Computed values

Calculations on a single Mo adatom on Al(111) with W in a quarter of its top layer with DFT (PBEsol) (remark: the same calculation in r2SCAN+rVV10 missed its lab check on metal adatoms; the adatom is partly embedded, or the surface buckles under it; the added element's arrangement is assumed) yield an adsorption energy from the free atom (negative if bound) of -5.205 eV.
With DFT (PBEsol), we obtain for an isolated Ti adatom on strained Ir(111) (in-plane ε_xx = ε_yy = −3%) (remark: the same calculation in r2SCAN+rVV10 missed its lab check on metal adatoms) an adsorption energy from the free atom (negative if bound) of -6.881 eV.
Calculations on a single tantalum atom on the (211) face of molybdenum with RPBE (remark: the same calculation in r2SCAN+rVV10 missed its lab check on metal adatoms) yield an adsorption energy from the free atom (negative if bound) of -6.822 eV.
Calculations on a single Cr adatom on W(110) with RPBE (remark: the same calculation in r2SCAN+rVV10 missed its lab check on metal adatoms; functionals disagree on its spin) yield an adsorption energy from the free atom (negative if bound) of -2.990 eV.